Simulation summary

Crystal, System, Functional, Remark, O 1s XPS binding energy shift (initial-state approximation) referenced to the mean of all O sites in the defect-free film [eV], Initial-state ΔBE(O 1s) vs. the same atom without the defect [eV]
low-density amorphous InGaZnO₄ (5.53 g/cm³), "O atom (bonded to 2 Ga; to 2 Ga and 1 Zn without the defect; 2.57 Å from the defect) at an O vacancy (charge +2; the missing O was bonded to 1 In, 2 Ga and 1 Zn; nearest metals In at 2.4 Å, Ga at 2.5 Å, Zn at 2.5 Å, Ga at 2.7 Å and Ga at 3.3 Å)", r2SCAN, "not checked against measurements; a learned potential made the glass; without the cell's charged background, about 0.2 eV higher per unit of positive charge; with the core hole its sign may differ", -0.35, -0.35